First-principles data

Compound  System  Method  Remark  Summed infrared intensity of their stretches (before the step, field normal to the surface) [km/mol]
α-cristobalite SiO2(101) with 4.9 single silanols per nm²  those unreacted O-H bonds that were held in place (4 per cell) around the step O-HfCl3* + iPrOH → O-HfCl2(OiPr)* + HCl (earlier: HfCl4 binds at O-H and loses Cl as HCl), 1.6 nm² cell  finite-field PBEsol  not checked against measurements; another conformer than in r2SCAN+rVV10; each bond is taken as a local mode  161